{"compound": "SrCoAs₂O₇", "space_group": "P2₁/c, no. 14", "system": "temperature: 600 K", "method": "r2SCAN+U", "median free path (heat carriers) [nm]": 12, "median speed (heat carriers) [km/s]": 2.5, "median lifetime (heat carriers) [ps]": 4.2}
{"compound": "BaSrGaGeN", "space_group": "P21/m", "system": "at 600 K", "method": "r2SCAN+rVV10", "median free path (heat carriers) [nm]": 15, "median speed (heat carriers) [km/s]": 2.2, "median lifetime (heat carriers) [ps]": 6.5}